DFT results

- intermetallic RuPt [P4/mmm]: r2SCAN (remark: without LO-TO splitting) highest zone-center phonon 205 cm⁻¹
- intermetallic NiCu2In3 [P3m1]: SevenNet-l3i5 (machine-learned potential) (remark: without LO-TO splitting) highest zone-center phonon 235 cm⁻¹
- Li3NiO2 (lithium nickel oxide) [P42/mnm]: SevenNet-0 (machine-learned potential) (remark: without LO-TO splitting) highest zone-center phonon 1037 cm⁻¹
- Mg2SrUO6 (magnesium strontium uranium oxide) [R-3]: MACE-MPA-0 (machine-learned potential) (remark: without LO-TO splitting) highest zone-center phonon 697 cm⁻¹
- CeGd2In3 [P4/mmm]: PBEsol (remark: without LO-TO splitting) highest zone-center phonon 138 cm⁻¹
- K2GeClBr5 [I4mm]: PET-OMat-S (machine-learned potential) (remark: without LO-TO splitting) highest zone-center phonon 268 cm⁻¹
- SnBiTe3 (tin bismuth telluride) [P21/m]: PET-MAD-S 1.6 (machine-learned potential) (remark: without LO-TO splitting) highest zone-center phonon 165 cm⁻¹
- In8N2AsP3Sb2 [C2]: SevenNet-0 (machine-learned potential) (remark: without LO-TO splitting) highest zone-center phonon 373 cm⁻¹
- Mn14FeCo [P4/mmm]: MEAM (force field) (remark: without LO-TO splitting) highest zone-center phonon 240 cm⁻¹
- CaTiGe2O7 [C2]: rigid-ion Morse (force field) (remark: without LO-TO splitting) highest zone-center phonon 924 cm⁻¹
- intermetallic MoNb5Co4Ni2 [Imm2]: PET-OMat-S (machine-learned potential) (remark: without LO-TO splitting) highest zone-center phonon 266 cm⁻¹
- SrAg2Te2 [P-3m1]: HISS (remark: without LO-TO splitting) highest zone-center phonon 128 cm⁻¹
- intermetallic Ta3Mo5 [P4/mmm]: EAM (force field) (remark: without LO-TO splitting) highest zone-center phonon 220 cm⁻¹
- K2PdH6 (potassium palladium hydride) [Fm-3m]: LDA (remark: without LO-TO splitting) highest zone-center phonon 1972 cm⁻¹
- BaY2O2 (barium yttrium oxide) [I4/mmm]: SevenNet-l3i5 (machine-learned potential) (remark: doubtful: it relaxed to a cell whose proportions differ from the given one's by over 8%; without LO-TO splitting) highest zone-center phonon 431 cm⁻¹
- Pb2SnTiO6 (lead tin titanium oxide) [P4mm]: SevenNet-l3i5 (machine-learned potential) (remark: without LO-TO splitting) highest zone-center phonon 704 cm⁻¹
- Cs2ScAlC4O12 [P-1]: SevenNet-0 (machine-learned potential) (remark: without LO-TO splitting) highest zone-center phonon 1523 cm⁻¹
- intermetallic Sc4PtAg3 [P4/mmm]: PET-OMAD-S (machine-learned potential) (remark: without LO-TO splitting) highest zone-center phonon 253 cm⁻¹
- Fe3As (iron arsenide) [Pm-3m]: SOGGA (remark: without LO-TO splitting) highest zone-center phonon 267 cm⁻¹
- intermetallic Fe12Mn3Ni [Pm-3m]: PBEsol (remark: without LO-TO splitting) highest zone-center phonon 330 cm⁻¹
- K2MgCoH6 (potassium magnesium cobalt hydride) [P-3m1]: HSE06 (remark: without LO-TO splitting) highest zone-center phonon 1507 cm⁻¹
- PbGe2Cl6 [C2/m]: SevenNet-l3i5 (machine-learned potential) (remark: doubtful: it relaxed to a cell whose proportions differ from the given one's by over 8%; without LO-TO splitting) highest zone-center phonon 286 cm⁻¹
- Ag3Al5 [Pmmm]: PBEsol (remark: without LO-TO splitting) highest zone-center phonon 280 cm⁻¹
- intermetallic Gd2Pd6In [P-3m1]: HSE06 (remark: without LO-TO splitting) highest zone-center phonon 252 cm⁻¹